Calculated properties

At the HSE06 level, the (1 1 0) face of tetragonal Ta3Au in P4/mmm (4.8 Å thick film) shows an electron work function of 4.55 eV. According to SOGGA, the (1 0 1) face of tetragonal Hf4CoP in P4/mcc (8.1 Å thick film) has an electron work function of 3.64 eV. According to PBEsol, a (110) film of CaZnIn4 (thickness t ≈ 13 Å (ordered-cell indices), Li substitution at the outermost Ca sites) has an electron work function of 4.00 eV. At the r²SCAN+SOC level, the (010) surface of Mg4La2PtCu in Amm2 (8.7 Å film) shows an electron work function of 3.23 eV. According to r²SCAN, the (0 0 1) face of orthorhombic La2Au in Pnma (9.4 Å thick film) has an electron work function of 2.51 eV. According to HSE12, the (11-20) face of rhombohedral Au4In2Sb in R-3m (3.6 Å thick film) has an electron work function of 4.45 eV. According to r²SCAN+SOC, the (1 1 0) face of tetragonal Pt5Au in P4/mmm (9.9 Å thick film) has an electron work function of 5.62 eV. According to PBEsol, the (0 0 1) face of orthorhombic Sc6Ag5Sn in Immm (21.7 Å thick film) has an electron work function of 3.71 eV.